Simulation summary

Crystal  Symmetry  System  Method  Remark  Result
bare Ir(111)  -  Si atom (in Cl3Si; bonded to 3 Cl, and to Ir of the surface) of reacted SiCl4 (split into Cl3Si (on Ir) and Cl (on Ir)), coverage 0.98 per nm²  PBEsol ΔSCF on r²SCAN+rVV10 geometries  not checked against measurements; other products may be lower  Si 2p3/2 chemical shift from silicon bonded to 4 Cl in the free SiCl₄ molecule, vacuum-referenced by adding the adsorbate-free surface's work function -3.03 eV
α-quartz silicon(IV) oxide  P3₂21, No. 154  Mg_Si-N_O complex, charge -1, C1 symmetry, atom: the defect's N, with 1 Si and 1 Mg as neighbours  DFT (r2SCAN)  -  single-atom spring constant k_max along the stiffest direction with all other atoms clamped 27.7 eV/Å²; second-largest eigenvalue of the single-atom Hessian (all other atoms frozen) 4.18 eV/Å²; smallest eigenvalue of the on-site force-constant matrix with all other atoms held fixed 3.23 eV/Å²
gaseous GeClBr2⁻  -  singlet, anion of: dibromochlorogermyl radical  ωB97X-D3(BJ)  -  interatomic distance d(Ge-Cl) 2.279 Å; germanium–bromine distance (centre to ligand) 2.451 Å; Br–Ge–Br valence angle 98 °; angle subtended at Ge by Br and Cl 97 °
polar orthorhombic (Pca21) Hf0.5Zr0.5O2 with Er on 6.25% of the cation sites and compensating vacancies on 1.56% of the O sites  -  (111) film at 0% biaxial strain, one quasi-random Hf15Zr15Er2O63 cell  DFT (PBEsol)  not checked against measurements  unit-cell dimension a 5.246 Å; lattice constant b 5.050 Å; c-axis lattice constant 5.090 Å